Compound; Case; Method; Remark; Result
4H-SiC; tungsten substituting for silicon, polytype 4H, quasicubic (k) Si lattice site, defect charge +1, total spin 1/2, point group ≈ Cs; DD-PBE0 on HSE06 geometries; -; "net spin on all the C atoms 0.15 electrons; net spin on all the Si atoms 0.17 electrons; net spin on all the W atoms 0.68 electrons"
intermediate in the aqueous oxidation of the Si-H bond of Si(OSiH3)3-H (a cluster model of silicon's native oxide) by peracetic acid with HF; "3 further explicit waters, etchant at 1 mol/L, its parts already together, multistep oxidation; at this point: adduct"; B3LYP-D4/C-PCM; -; Si-H distance (bond to the leaving group) 1.484 Å
anatase TiO2 with 1 Ge for Ti in 8 formula units; stress-free, space group P-42m, the ideal anatase cell's axes a ≤ b; DFT (PBEsol); the same calculation in PBEsol on the r2SCAN+rVV10 structure missed its lab check; "optical permittivity along a 6.44; optical permittivity along b 6.44; optical permittivity along c 6.07"
RuH2(PF3)* → RuH(PF3)* + H* on Ru(0001); -; harmonic transition-state theory on optB88-vdW//rev-vdW-DF2; "the same calculation in rev-vdW-DF2 missed its lab check on barriers; a bond is so stretched that an adsorbate may be little more than its pieces; a ligand is bound by another atom than usual; the barrier may be too low, as DFT didn't follow the whole path"; log10 of the backward rate constant in s⁻¹ (300 °C, per site at unit coverages) 8.1
amorphous indium-zinc oxide (1:3 In:Zn); "O atom (bonded to 2 In and 2 Zn; 2.47 Å from the defect) at interstitial H (charge -1; as a hydroxyl; nearest metals Zn at 2.4 Å, In at 2.5 Å, Zn at 2.6 Å, In at 2.6 Å and Zn at 2.8 Å)"; HSE06 on r2SCAN geometries; "such values missed their lab check; a learned potential made the glass; metals trap two of the electrons, and in HSE06 such forms are almost never as stable as charge +1; includes a lasting rearrangement of the glass"; quadrupole coupling C_Q of ¹⁷O -2.46 MHz
amorphous Si40C44H60 (SiC:H, [H] = 42 at.%); reaction Si-C + H2O → Si-OH + H-C of one molecule with one Si-C bond, minimum encountered when sampling such bonds; r2SCAN+rVV10; "this method missed its lab check on reaction energies; the glass is a bond-switching model"; reaction energy (from the free gas and the empty glass, negative if favourable) -1.70 eV
gas-phase EI fragmentation pathway MoHCl2 + e⁻ → MoCl2 + H⁺ + 2e⁻; -; B2GP-PLYP-D3(BJ)//ωB97X-D3(BJ); not checked against measurements; thermochemical threshold energy at 0 K 15.99 eV
chlorine–silver neutral-atom pair in isolation; most stable electronic state found, E = 0 for the dissociated atoms; scalar-relativistic ωB97M-V; not checked against measurements; "interaction energy (1.2 Å apart) 44.71 eV; interaction energy (1.3 Å apart) 28.35 eV; interaction energy (1.4 Å apart) 17.45 eV; interaction energy (1.5 Å apart) 10.09 eV; interaction energy (1.6 Å apart) 5.136 eV; interaction energy (1.8 Å apart) -0.356 eV"